Within ωB97M-V/SMD//B3LYP-D4 with no outer waters, [ZrF5(H2O)]− in water (octahedral, spin multiplicity 1) is found to have an intrinsic atomic orbital charge on Zr of 1.89 e, a mean intrinsic atomic orbital charge per F ligand of -0.61 e, an intrinsic atomic orbital charge on the water ligand of 0.17 e and an intrinsic atomic orbital charge on the most positive H of 0.441 e.
The etch step Cl2(g) → 2 Cl (each on 1 Zr) (Cl2 breaking its Cl-Cl bond) on clean ZrN(100) (1.36 nm² supercell) was studied in r²SCAN+rVV10 (remark: its electronic state is in doubt), where its zero-point correction to the reaction energy (from the separated reactants to the product) equals 0.03 eV.
transition state 1 of the reaction in which water, aided by H3PO4, splits the B–O bond of the B2O3 cluster model B(OH)2-OB(OH)2 in aqueous solution (3 further explicit waters, etchant at 1 mol/L, associative path; at this point: B-O forms) was studied in B3LYP-D4/C-PCM, where its B-O distance (bond to the leaving group) equals 1.395 Å, its magnitude of the imaginary frequency equals 212 cm-1, its B-O distance (forming bond) equals 2.053 Å and its angle between the forming bond and the bond to the leaving group equals 95 degrees.
Within HSE06 ΔSCF on r²SCAN+rVV10 geometries, a Si atom (in Cl5Si2; bonded to 3 Cl and Si) of the adsorbed product of the step O-H* + Si2Cl6 → O-Si(SiCl3)Cl2* + HCl (SiCl3 = trichlorosilyl) on hydroxylated α-Al2O3(0001) (15.3 bridging OH/nm²) (adsorbed at a surface density of 0.73 × 10¹⁴ per cm²) (remark: not checked against measurements; the product may have lower forms) is found to have a core-level Si 2p3/2 binding-energy shift (relative to Si bonded to 3 Cl and Si in gaseous Si2Cl6) of -3.26 eV.
The reaction O-H* + SiMe3(NMe2) → O-SiMe3* + HNMe2 (first ligand exchange) on hydroxylated wurtzite ZnO(10-10), with 3.0 terminal OH, 3.0 bridging OH and 3.0 H2O per nm² (1.34 nm² supercell) was studied in ωB97M-V//r²SCAN+rVV10 (remark: r2SCAN+rVV10 missed its lab check on barriers), where its activation barrier (from the adsorbed state) equals 0.52 eV, its transition-state energy (relative to the separated reactants) equals -0.20 eV, its reverse barrier (from the adsorbed products) equals 0.74 eV and its overall barrier (largest rise from any state to a later one, desorption included) equals 0.52 eV.
wurtzite GaN with Ti on 18.8% of the cation sites and compensating vacancies on 6.25% of the cation sites (stress-free, one quasi-random Ga36Ti9N48 cell) was studied in HSE06 (remark: not checked against measurements), where its static permittivity perpendicular to c (at fixed strain) equals 10.23 and its static permittivity along c (at fixed strain) equals 12.36.
Within one-shot HSE06 on r²SCAN+rVV10 orbitals and geometries, a free-standing (-111) film of 6 cation layers cut from monoclinic (P21/c) Hf0.5Zr0.5O2 (Hf and Zr in alternate planes, bare, doped with 1 La for Hf and 1 interstitial H per 44 Å² cell, dopants in the second cation layer) (remark: not checked against measurements) is found to have a solution energy (taking up hexagonal La2O3 and H2O and giving off monoclinic HfO2) of 0.945 eV per La.
Within LAK on r²SCAN geometries, an O atom (bonded to 3 In and 1 Ga; 2.73 Å from the defect) at an O vacancy (charge +2; the missing O was bonded to 2 In, 1 Ga and 1 Zn; nearest metals Ga at 2.3 Å, In at 2.3 Å, In at 2.5 Å, Zn at 2.7 Å and In at 3.6 Å) in amorphous In-Ga-Zn oxide (In:Ga:Zn = 4:1:1) (remark: such values missed their lab check; a learned potential made the glass; includes a lasting rearrangement of the glass) is found to have a quadrupole coupling C_Q of ¹⁷O of 2.53 MHz.
Within DD-r²SCAN, an interstitial niobium atom (Nb_i) in Si (silicon) (most stable geometry for each charge state) is found to have an isotropic principal value of the elastic dipole (positive if it expands the crystal) (charge +2, Fermi level at the valence band top) of 7.7 eV.
the reaction W(CH3)2* + H* → W(CH3)* + CH4* on Si-terminated tetragonal WSi2(112) was studied in r²SCAN+rVV10//rev-vdW-DF2 (remark: this method puts whole depositions too far uphill), where its reaction energy (each species adsorbed separately) equals 0.54 eV.
Within r²SCAN, an O atom (bonded to 2 Ga and 1 Zn; 2.83 Å from the defect) at interstitial H (charge -1; as a hydroxyl; nearest metals Zn at 2.4 Å, Zn at 2.4 Å, Ga at 2.7 Å, In at 3.0 Å and Zn at 3.4 Å) in low-density amorphous InGaZnO4 (5.24 g/cm³) (remark: such values missed their lab check; a learned potential made the glass; metals trap two of the electrons, and in HSE06 such forms are almost never as stable as charge +1; includes a lasting rearrangement of the glass) is found to have a quadrupole coupling C_Q of ¹⁷O of 5.24 MHz and a field-gradient asymmetry η of 0.61.
A molybdenum substitutional (Mo_Au) in Au (gold) was studied in r²SCAN, where its local moment on the solute equals 2.5 μB and its change in the total moment from the defect equals 3.4 μB.
a single Rh adatom at a close-packed step of Rh(100) was studied in transition-state theory on r²SCAN+rVV10 with PBEsol's prefactor (remark: this method missed its lab check on barriers; the program warned about an electronic state; the slab's magnetism may be an artefact; the prefactor is assumed, and may be tenfold off), where its rate per path of descending the step by exchange (25 °C) equals 1e-05 s⁻¹, its rate per path of descending the step by exchange (100 °C) equals 0.033 s⁻¹, its rate per path of descending the step by exchange (250 °C) equals 320 s⁻¹ and its rate per path of descending the step by exchange (400 °C) equals 52000 s⁻¹.
Within HSE06 on r²SCAN+rVV10 geometries, Y-Ta co-doped m-ZrO2 (P21/c), 6.25 cat% Y and 6.25 cat% Ta (cell and ions relaxed to zero stress, single Zr28Y2Ta2O64 SQS cell) (remark: not checked against measurements) is found to have a calculated band gap (counting any defect levels) of 5.11 eV.
Within transition-state theory on ωB97M-V//r²SCAN+rVV10, the reaction [C4H7O2]* + Ru(tmm)(CO)3 → [C4H7O2]Ru(tmm)(CO)2* + CO (Ru(tmm)(CO)3 = tricarbonyl(trimethylenemethane)ruthenium) at a full inhibitor layer of butanoic acid (bound by nPrCOOH + OH* → C4H7O2* + H2O; 3.4 per nm²), less one molecule per cell, on a-SiO2 slab with 4.1 surface OH per nm² (1.45 nm² periodic slab, gas held at 10 Pa) (remark: not checked against measurements; an unconfirmed saddle; one patch of a glass that a learned potential made; the slab has a lower form; with estimated vibrations) is found to have a log10 of the rate constant of the reaction from the adsorbed state in s⁻¹ (250 °C) of -3.2.
Within r²SCAN+rVV10, a slab model of the orthorhombic Pca21 ZrO2 (001) surface (free-standing, 2 cation layers) (polar axis [001], adsorbed species: OH⁻ (positive face) and H⁺ (negative face), 1 each per 27 Å²) (remark: not checked against measurements) is found to have an energy of the crystal that it was cut from relative to the bulk monoclinic (P21/c) phase of 34.8 meV per cation.
the reaction cyclo[CH(SiH)CHCHCHCH]* → (Cp)* + SiH* on Si-terminated NiSi2(111) was studied in harmonic transition-state theory on r²SCAN+rVV10//rev-vdW-DF2 (remark: the same calculation in rev-vdW-DF2 missed its lab check on barriers), where its log10 of the forward rate constant in s⁻¹ (200 °C) equals 8.3, its log10 of the forward rate constant in s⁻¹ (300 °C) equals 9.3, its log10 of the forward rate constant in s⁻¹ (400 °C) equals 10.1 and its log10 of the backward rate constant in s⁻¹ (300 °C, per site at unit coverages) equals 10.3.
Within r²SCAN on r²SCAN+rVV10 geometries, the reaction Si-H + HF → Si-F + H2 of one molecule with one Si-H bond in hydrogenated amorphous silicon nitride (SiN:H) with 20% H (modelled as Si44N62H26) (at one 1.47 Å bond picked as typical, with the attacked Si bonded to H at 1.47, N at 1.72, N at 1.75 and N at 1.85 Å, and the leaving H to 1 Si) (remark: barely checked against measurements; the glass is a bond-switching model; other bonds change too; probably about 0.2 eV too low, to judge by coupled cluster on molecules) is found to have an activation barrier (from the molecule's lowest state beside the bond) of 1.40 eV.
Beryllium incorporated on the hafnium sublattice (Be_Hf) in monoclinic hafnium oxide was studied in DD-RSH-CAM (remark: this charge state isn't settled), where its distance from the Be atom to its nearest neighbour, O (charge +2) equals 1.65 Å, its displacement of the Be atom from the lattice site (charge +2) equals 0.84 Å, its distance from the Be atom to its nearest neighbour, O (charge +1) equals 1.57 Å, its displacement of the Be atom from the lattice site (charge +1) equals 1.03 Å, its distance from the Be atom to its nearest neighbour, O (charge -2) equals 1.54 Å and its displacement of the Be atom from the lattice site (charge -2) equals 1.04 Å.
wurtzite Al0.75Sc0.25N with Y on 8.33% of the cation sites ((0001) film at +3% biaxial strain, one quasi-random Al32Sc12Y4N48 cell, single domain) was studied in r²SCAN+rVV10, where its clamped-ion piezoelectric constant e33 equals -0.28 C/m², its internal-strain part of the piezoelectric constant e33 equals 3.50 C/m² and its clamped-ion elastic constant C33 equals 333 GPa.
Within HSE06, polar orthorhombic (Pca21) ZrO2 with Ge on 3.12% of the cation sites and uncompensated vacancies on 3.12% of the O sites (stress-free, one quasi-random Zr31GeO62 cell) (remark: not checked against measurements) is found to have a calculated band gap (counting any defect levels) of 2.64 eV.
Within RPBE at r²SCAN's lattice, the arsenic–hydrogen complex (As_N–H_i) in GaN (gallium nitride) (charge -1, Cs symmetry, local vibrational mode: the 3rd highest of 3) is found to have a harmonic wavenumber of 1172 cm-1.
Within CCSD(T)//ωB97X-D3(BJ), CCl2I⁺ formation from gas-phase CFCl2I (e⁻ + CFCl2I → CCl2I⁺ + F + 2e⁻) is found to have a thermochemical threshold energy at 0 K of 12.21 eV.
Within HISS, an O vacancy holding two H in amorphous In-Zn oxide (In:Zn = 1:5) (mean over sites) (remark: a learned potential made the glass; not checked against measurements) is found to have a reaction energy per H of filling the vacancy from H2 gas (negative if favourable) (charge 0 when empty and 0 when filled, Fermi level at the conduction band minimum) of -0.20 eV and a reaction energy per H of filling the vacancy from H2 gas (negative if favourable) (charge +2 when empty and 0 when filled, Fermi level at the conduction band minimum) of -0.33 eV.
An O atom (neighbours Ga at 1.87 Å (which has 3 O), Ga at 1.92 Å (4 O), In at 2.19 Å (5 O); 2.37 Å from the defect) at an O vacancy (charge +1; the missing O was bonded to 1 In and 3 Ga; nearest metals Ga at 1.9 Å, Ga at 2.2 Å, Ga at 2.3 Å, In at 2.5 Å and Ga at 3.4 Å) in amorphous In-Ga-O with In:Ga = 1:5 was studied in LAK on r²SCAN geometries (remark: not checked against measurements; a learned potential made the glass; this form is never the stable one in HSE06), where its isotropic ¹⁷O hyperfine coupling equals -80.0 MHz, its principal ¹⁷O hyperfine value (smallest in size) equals -71.0 MHz, its principal ¹⁷O hyperfine value (middle in size) equals -71.0 MHz and its principal ¹⁷O hyperfine value (largest in size) equals -98.0 MHz.
Within scalar-relativistic LDA, the isolated neutral Ba–Pb diatomic system (zero of energy at infinitely separated atoms, lowest electronic state obtained) (remark: not checked against measurements) is found to have an interaction energy (0.4 Å apart) of 9501.4 eV, an interaction energy (0.45 Å apart) of 6687.3 eV, an interaction energy (0.5 Å apart) of 4862.4 eV, an interaction energy (0.6 Å apart) of 2693.9 eV, an interaction energy (0.7 Å apart) of 1566.5 eV and an interaction energy (0.8 Å apart) of 960.7 eV.
the hcp Ru(0001) / P63/mmc Al3Ir(11-20) junction (bottom-to-top order, 17:2 surface-cell match, maximum strain 2.5%, 9° twist between close-packed rows of successive crystals) was studied in PBEsol (remark: the same calculation in r2SCAN missed its lab check; an idealized interface), where its work of adhesion (between the lower Ru and the upper Al3Ir) equals 4.29 J/m².
Within r²SCAN+rVV10, a free-standing Hf0.5Zr0.5O2 slab (parent phase: monoclinic P21/c, orientation: (100), cation layers: 6) (Hf and Zr on alternating planes, each surface covered with 2 HF per 27 Å² cell) (remark: not checked against measurements) is found to have a mean bond length of F bound to 1 cation (at the surface) of 1.93 Å, a mean Bader charge of F bound to 1 cation (at the surface) of -0.71 e, a mean bond length of O bound to 4 cations (at the surface) of 2.18 Å, a mean Bader charge of O bound to 4 cations (at the surface) of -1.35 e, a mean bond length of OH bound to 2 cations (at the surface) of 2.14 Å and a mean Bader charge of OH bound to 2 cations (at the surface) of -0.65 e.
Hf single atom + 21.8° 5/7 tilt GB (B-B bonds) in free-standing h-BN monolayer was studied in HSE06+rVV10 on r²SCAN+rVV10 geometries (remark: not checked against measurements; an electronic state is unsure), where its barrier to pass through the sheet from its deepest site equals 2.97 eV.
interstitial O near the interfaces of the HfO2/SiO2 stack on Si(001) (0.8 Å into the Si from interface 1, the upper (001) face of Si against SiO2, bonded to 2 Si at charge 0) was studied in HSE06 (remark: one site in one model; shallow levels aren't counted), where its stable charge across the gap of Si equals 0.00 e.
Al(CH3)Cl adsorbed on Mo(111) was studied in RPBE//rev-vdW-DF2 (remark: the same calculation in rev-vdW-DF2 missed its lab check; some starts fell apart, so it may be short-lived), where its formation energy (against Al(s), CH4(g), HCl(g) and H2(g)) equals -2.25 eV.
Ni5Al3 in Cmmm ((101) top surface, current along [010], single crystal with fully diffuse surfaces, with the a axis shorter than b) was studied in r²SCAN + a Boltzmann size-effect model (remark: not checked against measurements; its bulk resistivity comes from a calculation that missed its lab check), where its square-wire resistivity at 295 K (5 nm wide) equals 63.2 μΩ cm, its square-wire resistivity at 295 K (10 nm wide) equals 40.5 μΩ cm and its square-wire resistivity at 295 K (20 nm wide) equals 29.1 μΩ cm.